Calculated properties

MgTiRuIr in F-43m (+1% equibiaxial strain in (111)) was studied in r²SCAN, where its frequency of the lowest Γ-point optical mode (negative values denote imaginary frequencies) equals 157.7 cm^-1.